Compound, Space group, System, Method, Result
KMg2Cd2As3, R-3m, -, GGA-PBEsol, lowest optical phonon at the zone centre (negative if imaginary) 43.58 cm⁻¹
BaHf2O6Sr, "R3, No. 146", "+0.75% shear, axes [0001] and [11-20]", r2SCAN meta-GGA, lowest optical phonon at the zone centre (negative if imaginary) 103.3 cm⁻¹; mean electronic relative permittivity 3.733; long-wavelength refractive index (mean over directions) 1.932
Be2CdTe6Zn3, "P3m1, No. 156", -, PET-OMat-S (machine-learned potential), lowest optical phonon at the zone centre (negative if imaginary) 17.53 cm⁻¹
NaLa2TaS4O2, P1, -, GGA-PBEsol, lowest optical phonon at the zone centre (negative if imaginary) 63.69 cm⁻¹; mean electronic relative permittivity 6.718; long-wavelength refractive index (mean over directions) 2.592
LuN2OTa, "Pmc21, No. 26", -, GGA-PBEsol, lowest optical phonon at the zone centre (negative if imaginary) 73.30 cm⁻¹; mean electronic relative permittivity 8.781; long-wavelength refractive index (mean over directions) 2.963
BaClHS, "P63mc, No. 186", -, GGA-PBEsol, lowest optical phonon at the zone centre (negative if imaginary) 43.14 cm⁻¹; mean electronic relative permittivity 3.479; long-wavelength refractive index (mean over directions) 1.865; birefringence (extraordinary less ordinary index) -0.076
Ag2Cu, "I4/mcm, No. 140", -, vdW-DF-C09, lowest optical phonon at the zone centre (negative if imaginary) 63.69 cm⁻¹
Pt3S2, R32, -, MACE-MPA-0 (machine-learned potential), lowest optical phonon at the zone centre (negative if imaginary) 63.77 cm⁻¹